Simulation summary

At the DFT (r2SCAN) level, Ru<sub>3</sub>Pt<sub>3</sub>Ga<sub>10</sub> (space group P-4n2) shows a ρ of 10.75 g/cm3, a cohesive energy E<sub>c</sub> of 4.54 eV/atom and an electronic density of states at the Fermi level N(E<sub>F</sub>) of 0.094 per eV per atom.
At the r²SCAN+rVV10 level, Ca<sub>2</sub>LaY<sub>5</sub>Te<sub>8</sub> (space group C2/m) shows a ρ of 5.81 g/cm3, an energy relative to competing phases of 35 meV per atom, a cohesive energy E<sub>c</sub> of 4.81 eV/atom and an electronic density of states at the Fermi level N(E<sub>F</sub>) of 0.51 per eV per atom.
According to DFT (r2SCAN), layered α-lithium aluminate has a ρ of 3.42 g/cm3, an energy relative to competing phases of -82 meV per atom and a cohesive energy E<sub>c</sub> of 5.68 eV/atom. When it is measured, the density is 3.41 g/cm³ (α).
At the r²SCAN+rVV10 level, CdSi<sub>7</sub>As<sub>2</sub> (space group I-4m2) shows a ρ of 3.55 g/cm3, an energy relative to competing phases of 47 meV per atom and a cohesive energy E<sub>c</sub> of 4.15 eV/atom.
According to DFT (r2SCAN), LaIr<sub>2</sub>B<sub>2</sub> (space group Fddd) has a ρ of 11.81 g/cm3, an energy relative to competing phases of -63 meV per atom, a cohesive energy E<sub>c</sub> of 6.96 eV/atom and an electronic density of states at the Fermi level N(E<sub>F</sub>) of 0.40 per eV per atom.
According to r²SCAN+rVV10, NaDy<sub>2</sub>TaO<sub>6</sub> (space group R3) has a ρ of 7.88 g/cm3 and an energy relative to competing phases of 73 meV per atom.
At the DFT (r2SCAN) level, BaOs<sub>2</sub>B<sub>2</sub> (space group I4/mmm) shows a ρ of 9.73 g/cm3, an energy relative to competing phases of -16 meV per atom, a cohesive energy E<sub>c</sub> of 6.40 eV/atom and an electronic density of states at the Fermi level N(E<sub>F</sub>) of 0.72 per eV per atom.
At the DFT (r2SCAN) level, Si<sub>3</sub>P<sub>4</sub> (space group C2/m) shows a ρ of 2.11 g/cm3, an energy relative to competing phases of 55 meV per atom and a cohesive energy E<sub>c</sub> of 4.05 eV/atom.
At the DFT (r2SCAN) level, ZnSb<sub>2</sub> (space group P2<sub>1</sub>/c) shows a ρ of 5.51 g/cm3, an energy relative to competing phases of -47 meV per atom and a cohesive energy E<sub>c</sub> of 2.28 eV/atom.
According to DFT (r2SCAN), ZrSiP (space group P4/nmm) has a ρ of 4.84 g/cm3, an energy relative to competing phases of 167 meV per atom, a cohesive energy E<sub>c</sub> of 5.45 eV/atom and an electronic density of states at the Fermi level N(E<sub>F</sub>) of 0.28 per eV per atom.
According to r²SCAN+U, CsKTi4V6O24 (space group R-3) has a ρ of 3.22 g/cm3 and an energy relative to competing phases of 2 meV per atom.
At the r²SCAN+rVV10 level, CaMg(O2)2 (space group R-3) shows a ρ of 3.19 g/cm3, an energy relative to competing phases of 143 meV per atom and a cohesive energy E<sub>c</sub> of 4.56 eV/atom.
According to DFT (r2SCAN), Th3Os (space group Cmcm) has a ρ of 13.04 g/cm3, an energy relative to competing phases of 43 meV per atom, a cohesive energy E<sub>c</sub> of 6.70 eV/atom and an electronic density of states at the Fermi level N(E<sub>F</sub>) of 1.08 per eV per atom.
According to DFT (r2SCAN), filled skutterudite ThRu<sub>4</sub>P<sub>12</sub> (NM calculation) has a ρ of 6.37 g/cm3 and a cohesive energy E<sub>c</sub> of 5.00 eV/atom.
According to r²SCAN+rVV10, BiGeO4 (space group I41/a) has a ρ of 8.10 g/cm3, an energy relative to competing phases of 99 meV per atom, a cohesive energy E<sub>c</sub> of 4.41 eV/atom and an electronic density of states at the Fermi level N(E<sub>F</sub>) of 0.33 per eV per atom.
According to DFT (r2SCAN), phosphorus oxynitride (PON) (space group I4<sub>1</sub>/a) has a ρ of 2.13 g/cm3, an energy relative to competing phases of 12 meV per atom and a cohesive energy E<sub>c</sub> of 4.94 eV/atom.
At the r²SCAN+rVV10 level, zinc diarsenide (ZnAs<sub>2</sub>) (space group P4<sub>1</sub>2<sub>1</sub>2) shows a ρ of 5.18 g/cm3, an energy relative to competing phases of -68 meV per atom and a cohesive energy E<sub>c</sub> of 2.80 eV/atom. In the lab, ZnAs2 (P21/c) shows a density of 5.08 g/cm³.
At the r²SCAN+rVV10 level, cubic mercury telluride (space group F-43m) shows a ρ of 7.83 g/cm3, a cohesive energy E<sub>c</sub> of 1.76 eV/atom and an electronic density of states at the Fermi level N(E<sub>F</sub>) of 0.005 per eV per atom. In experiments on it, the density is 8.17 g/cm³ and the cohesive energy is 295 kJ/mol (heats of formation).
At the DFT (r2SCAN) level, Ti<sub>2</sub>TaB<sub>4</sub> (space group Imm2) shows a ρ of 7.69 g/cm3, an energy relative to competing phases of 1 meV per atom, a cohesive energy E<sub>c</sub> of 7.01 eV/atom and an electronic density of states at the Fermi level N(E<sub>F</sub>) of 0.26 per eV per atom.
According to rev-vdW-DF2, Ge2SbTe4 (space group R-3m) has a ρ of 6.26 g/cm3, an energy relative to competing phases of 19 meV per atom and an electronic density of states at the Fermi level N(E<sub>F</sub>) of 0.50 per eV per atom. Experimentally, Ge2SbTe4 (NaCl type, metastable, Fm-3m) has a density of 6.23 g/cm³ (film, X-ray reflectometry).
At the DFT (r2SCAN) level, Ca<sub>2</sub>(CO<sub>3</sub>)F<sub>2</sub> (space group Pbcn) shows a ρ of 3.17 g/cm3, an energy relative to competing phases of 10 meV per atom and a cohesive energy E<sub>c</sub> of 5.86 eV/atom. As measured, it has a density of 3.126 g/cm³ (brenkite, calculated from X-ray cell).
According to DFT (r2SCAN), DyHf<sub>3</sub>Ir<sub>2</sub> (space group Pmc2<sub>1</sub>) has a ρ of 14.41 g/cm3, an energy relative to competing phases of 18 meV per atom and an electronic density of states at the Fermi level N(E<sub>F</sub>) of 0.76 per eV per atom.
According to r²SCAN+rVV10, titanite-type CaGe<sub>2</sub>O<sub>5</sub> (space group C2/c) has a ρ of 4.88 g/cm3, an energy relative to competing phases of 8 meV per atom and a cohesive energy E<sub>c</sub> of 5.42 eV/atom. Measurements on CaGe2O5 (phase not stated) find a density of 4.86 g/cm³.
At the DFT (r2SCAN) level, Sr<sub>2</sub>Te<sub>7</sub>O<sub>16</sub> (space group P1) shows a ρ of 5.04 g/cm3, an energy relative to competing phases of 74 meV per atom and a cohesive energy E<sub>c</sub> of 4.02 eV/atom.